- Au2Ho (I4/mmm): r2SCAN Ho 5d partial density of states at the Fermi level per eV per Ho atom 0.51, Au 5d partial density of states at the Fermi level per eV per Au atom 0.032
- Ge2TeZr5 (I4/mcm): r2SCAN Zr 4d partial density of states at the Fermi level per eV per Zr atom 0.78, Ge 4s partial density of states at the Fermi level per eV per Ge atom 0.009, Ge 4p partial density of states at the Fermi level per eV per Ge atom 0.12, Te 5s partial density of states at the Fermi level per eV per Te atom 0.012, Te 5p partial density of states at the Fermi level per eV per Te atom 0.047
- EuO8P2Sn (C2/m): r2SCAN Eu 5d partial density of states at the Fermi level per eV per Eu atom 0.00, Eu 4f partial density of states at the Fermi level per eV per Eu atom 1.16, Sn 5s partial density of states at the Fermi level per eV per Sn atom 0.004, Sn 5p partial density of states at the Fermi level per eV per Sn atom 0.00, P 3p partial density of states at the Fermi level per eV per P atom 0.001, O 2p partial density of states at the Fermi level per eV per O atom 0.001
- Ni3PdSi4 (P21/m): r2SCAN Ni 3d partial density of states at the Fermi level per eV per Ni atom 0.29, Pd 4d partial density of states at the Fermi level per eV per Pd atom 0.13, Si 3p partial density of states at the Fermi level per eV per Si atom 0.21
- Ag2AuSn (I-4m2): r2SCAN Ag 4d partial density of states at the Fermi level per eV per Ag atom 0.035, Au 5d partial density of states at the Fermi level per eV per Au atom 0.058, Sn 5s partial density of states at the Fermi level per eV per Sn atom 0.047, Sn 5p partial density of states at the Fermi level per eV per Sn atom 0.41
- AuCu (Pmma): r2SCAN Cu 3d partial density of states at the Fermi level per eV per Cu atom 0.10, Au 5d partial density of states at the Fermi level per eV per Au atom 0.092
- Au2Cu3 (Immm): r2SCAN Cu 3d partial density of states at the Fermi level per eV per Cu atom 0.097, Au 5d partial density of states at the Fermi level per eV per Au atom 0.080
- Au2IrLa3Mg3 (P-62m): r2SCAN La 5d partial density of states at the Fermi level per eV per La atom 1.28, La 4f partial density of states at the Fermi level per eV per La atom 0.15, Ir 5d partial density of states at the Fermi level per eV per Ir atom 0.37, Au 5d partial density of states at the Fermi level per eV per Au atom 0.063
- CaGa2IrPt (P4/nmm): r2SCAN Ca 3d partial density of states at the Fermi level per eV per Ca atom 0.22, Ir 5d partial density of states at the Fermi level per eV per Ir atom 0.41, Pt 5d partial density of states at the Fermi level per eV per Pt atom 0.16, Ga 4s partial density of states at the Fermi level per eV per Ga atom 0.067, Ga 4p partial density of states at the Fermi level per eV per Ga atom 0.31
- Ag5Al6La3 (Pmmn): r2SCAN La 5d partial density of states at the Fermi level per eV per La atom 0.93, La 4f partial density of states at the Fermi level per eV per La atom 0.088, Ag 4d partial density of states at the Fermi level per eV per Ag atom 0.075, Al 3p partial density of states at the Fermi level per eV per Al atom 0.46
- SeSn2Te2 (R-3m): r2SCAN+rVV10 Sn 5s partial density of states at the Fermi level per eV per Sn atom 0.25, Sn 5p partial density of states at the Fermi level per eV per Sn atom 0.11, Te 5s partial density of states at the Fermi level per eV per Te atom 0.008, Te 5p partial density of states at the Fermi level per eV per Te atom 0.42, Se 4p partial density of states at the Fermi level per eV per Se atom 0.38
- YZnGa5 (P4/mmm): r2SCAN Y 4d partial density of states at the Fermi level per eV per Y atom 0.31, Zn 3d partial density of states at the Fermi level per eV per Zn atom 0.020, Ga 4s partial density of states at the Fermi level per eV per Ga atom 0.087, Ga 4p partial density of states at the Fermi level per eV per Ga atom 0.24
- Sc2Zn3Al (P63/mmc): r2SCAN Sc 3d partial density of states at the Fermi level per eV per Sc atom 1.42, Zn 3d partial density of states at the Fermi level per eV per Zn atom 0.016, Al 3p partial density of states at the Fermi level per eV per Al atom 0.26
- La4Ir2Te (R-3m): r2SCAN+rVV10 La 5d partial density of states at the Fermi level per eV per La atom 0.43, La 4f partial density of states at the Fermi level per eV per La atom 0.037, Ir 5d partial density of states at the Fermi level per eV per Ir atom 0.058, Te 5s partial density of states at the Fermi level per eV per Te atom 0.010, Te 5p partial density of states at the Fermi level per eV per Te atom 0.033
- LaMg2Ru (Cmcm): r2SCAN La 5d partial density of states at the Fermi level per eV per La atom 0.97, La 4f partial density of states at the Fermi level per eV per La atom 0.12, Ru 4d partial density of states at the Fermi level per eV per Ru atom 0.81
- AgCuO2 (C2/m): r2SCAN Ag 4d partial density of states at the Fermi level per eV per Ag atom 0.13, Cu 3d partial density of states at the Fermi level per eV per Cu atom 0.17, O 2p partial density of states at the Fermi level per eV per O atom 0.14